{"formula": "monoclinic BaLaAlSe4", "sg": "P21/m", "xc": "r2SCAN+rVV10 shifted to the HSE06 gap", "refractive index at long wavelengths": 2.43, "electronic permittivity": 5.90, "refractive index at 589 nm": 2.58, "birefringence at long wavelengths": 0.049, "birefringence at 589 nm": 0.046, "onset of direct absorption at 1 per μm [eV]": 3.07}
{"formula": "monoclinic Li4CrMoO6", "sg": "C2", "xc": "r2SCAN+U shifted to the HSE06 gap", "refractive index at long wavelengths": 2.16, "electronic permittivity": 4.67, "refractive index at 589 nm": 2.38, "birefringence at long wavelengths": 0.204, "birefringence at 589 nm": 0.366, "onset of direct absorption at 1 per μm [eV]": 2.10}
{"formula": "tetragonal NaNdCu2F8", "sg": "I422", "xc": "r2SCAN shifted to the HSE06 gap", "refractive index at long wavelengths": 1.49, "electronic permittivity": 2.21, "refractive index at 589 nm": 1.50, "birefringence at long wavelengths": 0.024, "birefringence at 589 nm": 0.026, "Abbe number": 82}
{"formula": "Cs3Na2CeBr9", "sg": "P-3m1", "xc": "r2SCAN+rVV10 shifted to the HSE06 gap", "refractive index at long wavelengths": 1.84, "electronic permittivity": 3.40, "refractive index at 589 nm": 2.03, "birefringence at long wavelengths": 0.055, "birefringence at 589 nm": 0.189, "onset of direct absorption at 1 per μm [eV]": 1.59}
{"formula": "triclinic K2CrMoN4", "sg": "P1", "xc": "r2SCAN shifted to the HSE06 gap", "refractive index at long wavelengths": 3.09, "electronic permittivity": 9.52, "refractive index at 589 nm": 4.78, "birefringence at long wavelengths": 0.086, "birefringence at 589 nm": 0.423, "onset of direct absorption at 1 per μm [eV]": 1.60}
{"formula": "rhombohedral RbBiBe2F8", "sg": "R32", "xc": "r2SCAN shifted to the HSE06 gap + spin-orbit coupling", "refractive index at long wavelengths": 1.51, "electronic permittivity": 2.28, "refractive index at 589 nm": 1.52, "birefringence at long wavelengths": 0.016, "birefringence at 589 nm": 0.016, "Abbe number": 46}
{"formula": "monoclinic Ho3SbO3", "sg": "C2/m", "xc": "r2SCAN shifted to the HSE06 gap", "refractive index at long wavelengths": 2.83, "electronic permittivity": 8.02, "refractive index at 589 nm": 3.07, "birefringence at long wavelengths": 0.598, "birefringence at 589 nm": 0.531, "onset of direct absorption at 1 per μm [eV]": 1.61}
{"formula": "triclinic Cr3Ti4(PO4)6", "sg": "P-1", "xc": "r2SCAN+U shifted to the HSE06 gap", "refractive index at long wavelengths": 1.79, "electronic permittivity": 3.19, "refractive index at 589 nm": 1.82, "birefringence at long wavelengths": 0.050, "birefringence at 589 nm": 0.058, "onset of direct absorption at 1 per μm [eV]": 3.21}
{"formula": "MgFeF6", "sg": "P-1", "xc": "r2SCAN+U shifted to the HSE06 gap", "refractive index at long wavelengths": 1.69, "electronic permittivity": 2.87, "refractive index at 589 nm": 1.79, "birefringence at long wavelengths": 0.248, "birefringence at 589 nm": 0.346, "onset of direct absorption at 1 per μm [eV]": 2.99}
{"formula": "Ca2HgAs2", "sg": "Cmc21", "xc": "r2SCAN+rVV10 shifted to the HSE06 gap", "refractive index at long wavelengths": 3.32, "electronic permittivity": 11.0, "refractive index at 589 nm": 3.94, "birefringence at long wavelengths": 0.218, "birefringence at 589 nm": 0.324, "onset of direct absorption at 1 per μm [eV]": 1.16}
{"formula": "monoclinic GaZrBr5", "sg": "C2/c", "xc": "r2SCAN+rVV10 shifted to the HSE06 gap", "refractive index at long wavelengths": 2.07, "electronic permittivity": 4.27, "refractive index at 589 nm": 2.22, "birefringence at long wavelengths": 0.105, "birefringence at 589 nm": 0.186, "onset of direct absorption at 1 per μm [eV]": 2.70}
{"formula": "C30H32N2O8", "sg": "P-1", "xc": "r2SCAN+rVV10 shifted to the HSE06 gap", "refractive index at long wavelengths": 1.80, "electronic permittivity": 3.25, "refractive index at 589 nm": 1.90, "birefringence at long wavelengths": 0.417, "birefringence at 589 nm": 0.584, "Abbe number": 7.4}
{"formula": "orthorhombic FrLi3Cl4", "sg": "Cmcm", "xc": "r2SCAN shifted to the HSE06 gap", "refractive index at long wavelengths": 1.67, "electronic permittivity": 2.80, "refractive index at 589 nm": 1.69, "birefringence at long wavelengths": 0.013, "birefringence at 589 nm": 0.014, "Abbe number": 50}
{"formula": "trigonal Ba2CaBi2", "sg": "P-3m1", "xc": "r2SCAN shifted to the HSE06 gap + spin-orbit coupling", "refractive index at long wavelengths": 3.46, "electronic permittivity": 12.0, "refractive index at 589 nm": 3.54, "birefringence at long wavelengths": 0.065, "birefringence at 589 nm": 0.041, "onset of direct absorption at 1 per μm [eV]": 0.71}
{"formula": "monoclinic NaBiSnS3", "sg": "P21/m", "xc": "r2SCAN+rVV10 shifted to the HSE06 gap", "refractive index at long wavelengths": 2.97, "electronic permittivity": 8.83, "refractive index at 589 nm": 3.53, "birefringence at long wavelengths": 0.075, "birefringence at 589 nm": 0.243, "onset of direct absorption at 1 per μm [eV]": 2.07}
{"formula": "triclinic C12H18Cd3N12O2S4", "sg": "P-1", "xc": "r2SCAN+rVV10 shifted to the HSE06 gap", "refractive index at long wavelengths": 1.81, "electronic permittivity": 3.27, "refractive index at 589 nm": 1.85, "birefringence at long wavelengths": 0.194, "birefringence at 589 nm": 0.216, "Abbe number": 28}
{"formula": "Cs4MoF7", "sg": "C2/m", "xc": "r2SCAN+U shifted to the HSE06 gap", "refractive index at long wavelengths": 1.52, "electronic permittivity": 2.30, "refractive index at 589 nm": 1.53, "birefringence at long wavelengths": 0.009, "birefringence at 589 nm": 0.009, "Abbe number": 57}
{"formula": "triclinic C8H24La2O20P4", "sg": "P-1", "xc": "r2SCAN+rVV10 shifted to the HSE06 gap", "refractive index at long wavelengths": 1.67, "electronic permittivity": 2.77, "refractive index at 589 nm": 1.69, "birefringence at long wavelengths": 0.105, "birefringence at 589 nm": 0.122, "Abbe number": 41}
{"formula": "tetragonal ZrTi2Pd4Sb4", "sg": "I-42m", "xc": "r2SCAN shifted to the HSE06 gap", "refractive index at long wavelengths": 4.19, "electronic permittivity": 17.5, "refractive index at 589 nm": 5.34, "birefringence at long wavelengths": 0.001, "birefringence at 589 nm": 0.804, "onset of direct absorption at 1 per μm [eV]": 1.54}
{"formula": "Na4ZnP2", "sg": "R-3m", "xc": "r2SCAN+rVV10 shifted to the HSE06 gap", "refractive index at long wavelengths": 2.35, "electronic permittivity": 5.53, "refractive index at 589 nm": 2.71, "birefringence at long wavelengths": 0.542, "birefringence at 589 nm": 0.775, "onset of direct absorption at 1 per μm [eV]": 2.29}
{"formula": "rhombohedral Ba3V2S8", "sg": "R-3m", "xc": "r2SCAN+rVV10 shifted to the HSE06 gap", "refractive index at long wavelengths": 2.60, "electronic permittivity": 6.76, "refractive index at 589 nm": 3.03, "birefringence at long wavelengths": 0.042, "birefringence at 589 nm": 0.139, "onset of direct absorption at 1 per μm [eV]": 2.37}
{"formula": "hexagonal Ca4OCl6", "sg": "P63mc", "xc": "r2SCAN shifted to the HSE06 gap", "refractive index at long wavelengths": 1.78, "electronic permittivity": 3.15, "refractive index at 589 nm": 1.80, "birefringence at long wavelengths": 0.009, "birefringence at 589 nm": 0.009, "Abbe number": 44}
{"formula": "tetragonal Na2TlInSe4", "sg": "I-4", "xc": "r2SCAN+rVV10 shifted to the HSE06 gap", "refractive index at long wavelengths": 2.39, "electronic permittivity": 5.72, "refractive index at 589 nm": 2.74, "birefringence at long wavelengths": 0.093, "birefringence at 589 nm": 0.044, "onset of direct absorption at 1 per μm [eV]": 1.94}
{"formula": "K2Ga2As2O", "sg": "C2/m", "xc": "r2SCAN shifted to the HSE06 gap", "refractive index at long wavelengths": 2.57, "electronic permittivity": 6.60, "refractive index at 589 nm": 2.97, "birefringence at long wavelengths": 0.526, "birefringence at 589 nm": 0.885, "onset of direct absorption at 1 per μm [eV]": 2.11}